Simulation summary

compound & symmetry & functional & result & experiment \\
\hline
orthorhombic CsRbTe$_{2}$ & Pmc2$_{1}$ & DD-r²SCANH & theoretical VBM–CBM gap 2.31 eV & - \\
Zr3Si & Pm-3n & DFT (LDA) & heat of formation -0.42 eV atom⁻¹ & Zr3Si (P42/n): formation enthalpy -52 kcal/mol (single crystal, 298.15 K) \\